Crystal	Space group	System	Method	Remark	Result
TaMo3S7Se	P3m1	neutral Se-on-S antisite (site 3 of 7), 48-atom cell	GFN1-xTB (tight binding)	doubtful: it relaxed to a cell whose proportions differ from the given one's by over 8%	near-Fermi-level density of states (DOS, window half-width ≈ 0.4 eV) 0.194 states/eV per atom
Sc3Pd2Zn3	P-62m	neutral Pd interstitial, 24-atom cell	vdW-DF-cx	-	near-Fermi-level density of states (DOS, window half-width ≈ 0.4 eV) 0.692 states/eV per atom
Ce5Fe2B6	R-3m	neutral Ce vacancy (14-fold site), 52-atom cell	PBEsol	doubtful: this method may have relaxed the cell to another structure than the given one	near-Fermi-level density of states (DOS, window half-width ≈ 0.4 eV) 1.224 states/eV per atom
NaZr3O6	Cm, #8	-	vdW-DF	-	near-Fermi-level density of states (DOS, window half-width ≈ 0.4 eV) 0.354 states/eV per atom
Ba2MgZn3Ga4	C222	Au substituting for Zn (5-fold site), 1 in 9	HSE06	-	near-Fermi-level density of states (DOS, window half-width ≈ 0.4 eV) 0.446 states/eV per atom
CoAl5	I4/mcm	neutral Al vacancy (9-fold site), 24-atom cell	HSE06	-	near-Fermi-level density of states (DOS, window half-width ≈ 0.4 eV) 0.269 states/eV per atom
La4PtZn3	P4/mmm, #123	neutral lanthanum on the zinc site (14-fold site), 32-atom host supercell	r2SCAN+rVV10	-	near-Fermi-level density of states (DOS, window half-width ≈ 0.4 eV) 0.840 states/eV per atom
Ni3CuAl4	Pmmm, #47	-	HSE06	-	near-Fermi-level density of states (DOS, window half-width ≈ 0.4 eV) 0.247 states/eV per atom
NbMoSi2C4	P3m1, #156	-	PBEsol	-	near-Fermi-level density of states (DOS, window half-width ≈ 0.4 eV) 0.463 states/eV per atom
HfZrTi6N8	Fmmm, #69	-	PBEsol	-	near-Fermi-level density of states (DOS, window half-width ≈ 0.4 eV) 0.392 states/eV per atom; excess enthalpy over a mechanical mixture of Pmmm HfTi3N4 and Pmmm ZrTi3N4 -0.167 meV/atom
TiTaW4	Cmmm, #65	titanium-site hafnium, sublattice concentration 1/6	rev-vdW-DF2	-	near-Fermi-level density of states (DOS, window half-width ≈ 0.4 eV) 0.697 states/eV per atom
Sc3Mn2IrSnGe2	Amm2, #38	-	N12	-	near-Fermi-level density of states (DOS, window half-width ≈ 0.4 eV) 0.812 states/eV per atom; spin polarisation of the electronic states near the Fermi level -33.86 %; highest spin magnetic moment among all atomic sites 2.246 μ_B; excess enthalpy over a mechanical mixture of Amm2 Sc3Mn2IrGe3 and Amm2 Sc3Mn2IrSn3 39.36 meV/atom